DFT results

Formula; Space group; Method; Imaginary part of the interband dielectric function at 0.5 eV; Imaginary part of the interband dielectric function at 0.75 eV; Imaginary part of the interband dielectric function at 1 eV; Imaginary part of the interband dielectric function at 1.25 eV; Imaginary part of the interband dielectric function at 1.5 eV; Imaginary part of the interband dielectric function at 2 eV
Zr2Al3 intermetallic; P4/m, No. 83; r2SCAN meta-GGA; 59; 44; 36; 29; 25; 20